Simulation summary

Task: estimate the r2SCAN on r2SCAN+rVV10 geometries result for an Y_Hf + V_O complex at the (100)-plane 180° domain wall in Pca2₁ orthorhombic Hf<sub>0.5</sub>Zr<sub>0.5</sub>O<sub>2</sub> (tetragonal distortion pattern retained, polar layers in registry, alternating cation planes along [001], q = +1, defect pair at fractional coordinates (0, 0, 0) and (0.25, -0.25, -0.25) of the nonpolar parent, 3-coordinate O site, 51 Å² of wall per pair) (remark: not checked against measurements; uncorrected for its images' field, which can attract the wall).
Answer: absolute difference in defect energy between the two domains 0.225 eV

Task: estimate the HSE06 on r2SCAN+rVV10 geometries result for an Al_Hf + V_O complex at the (010)-plane 180° domain wall in Pca2₁ orthorhombic Hf<sub>0.5</sub>Zr<sub>0.5</sub>O<sub>2</sub> (tetragonal distortion pattern retained, polar layers in registry, alternating cation planes along [001], q = +1, defect pair at fractional coordinates (0, 0, 0) and (0.25, -0.25, -0.25) of the nonpolar parent, 3-coordinate O site, 53 Å² of wall per pair) (remark: not checked against measurements; uncorrected for its images' field, which can attract the wall).
Answer: absolute difference in defect energy between the two domains 0.096 eV

Q: What does PBEsol on r2SCAN+rVV10 geometries give for a missing O atom at the (010) 180° domain wall of ferroelectric orthorhombic HfO<sub>2</sub> (space group Pca2₁) (unflipped tetragonal distortion, zero polar-layer shift across the wall, q = +1, defect at x = 0.25, y = 0.75, z = 0.25 of the nonpolar parent cell, 3-fold O site, areal density 1/(53 Å²) on the wall) (remark: not checked against measurements; uncorrected for its images' field, which can attract the wall)?
A: The absolute difference in defect energy between the two domains is 0.006 eV.

Task: estimate the HSE06 on r2SCAN+rVV10 geometries result for La in place of Hf paired with a vacancy of O at the head-to-tail 90° domain wall on (011) in polar orthorhombic (Pca21) HfO2 (a twin that exchanges b and c, by the operation (a,c,b), charge +1, defect at (0.5, 0, 0.5) and (0.25, -0.25, 0.75) of the non-polar parent's cell, 3-fold O site, one defect per 74 Å² of wall) (remark: not checked against measurements; the periodic cell distorts the wall's potential step; uncorrected for its images' field, which can attract the wall).
Answer: absolute difference in defect energy between the two domains 0.240 eV